First-principles data

r²SCAN on HSE06 geometries run on Si, Mn_{Si} defect, charge 0, spin 3/2, about C3v symmetry, nucleus: Si with 4 Si at 2.33 to 2.36 Å, 3.85 Å from the atom with the most spin, mean of 3 alike (remark: may be spin-contaminated; the isotropic part lacks core polarization) finished: isotropic ²⁹Si hyperfine parameter A_iso = -3.24 MHz, axial spin-dipolar term b of the ²⁹Si A-tensor (A∥ = a_iso + 2b) = -0.28 MHz